amorphous In-Ga-Zn-O (In:Ga:Zn = 2:3:1), O atom (neighbours Ga at 1.82 Å (which has 4 O), Ga at 1.84 Å (4 O), In at 2.25 Å (6 O)), melt-quench model no. 3, without defects, 1 eV smearing, energy calibration from the experimental ZnO peak position / r2SCAN with half a core hole (remark: such values missed their lab check; a learned potential made the glass) / onset of the O K-edge absorption (where the cross-section reaches 0.25 Mb): 532.57 eV / centroid of the O K-edge absorption (over 528 to 548 eV): 539.02 eV / peak energy of the O K-edge absorption (1st of 3 peaks): 535.2 eV / peak energy of the O K-edge absorption (2nd of 3 peaks): 537.6 eV / peak energy of the O K-edge absorption (3rd of 3 peaks): 539.3 eV